DFT results

| Compound | Space group | Method | Remark | E − E(I-4m2 ordering) [meV per atom] |
|---|---|---|---|---|
| orthorhombic GeSc2Te4 | Cccm, #66 | PW91 | doubtful: it includes the strain energy of another functional's geometry | 11.08 |